Calculated properties

Compound, Symmetry, Case, Method, Result
NiAs-type ScTe, -, biaxially strained by +2% in the (0001) plane, PET-OMat-S (machine-learned potential), E(ε) − E(0) 4.171 meV atom⁻¹; mean in-plane stress (negative in compression) 1.316 GPa
YGaAl4N6, Cm, +4.5% biaxial strain in the (100) plane, MACE-MPA-0 (machine-learned potential), E(ε) − E(0) 38.94 meV atom⁻¹; mean in-plane stress (negative in compression) 10.84 GPa
W2MoSi6, "C222, No. 21", +3% [100] uniaxial strain, DFT-PBEsol, E(ε) − E(0) 13.67 meV atom⁻¹; σ_uniaxial (tensile > 0) 10.71 GPa
LaFeSi, "P4/nmm, No. 129", "ε = +1% along [110], all other strain components zero", MACE-MPA-0 (machine-learned potential), E(ε) − E(0) 0.948 meV atom⁻¹; σ_uniaxial (tensile > 0) 1.525 GPa